First-principles data

| formula | symmetry | theory | magnetization M [Bohr magnetons per atom] |
|---|---|---|---|
| monoclinic Zr2NiGe | P21/m | DFT-r2SCAN | 0.00 |
| triclinic Cu7Zn4Si | P-1 | DFT-r2SCAN | 0.00 |
| MgAuSb | F-43m | DFT-r2SCAN | 0.00 |
| monoclinic Zr2CoP | P21/m | r2SCAN+rVV10 | 0.00 |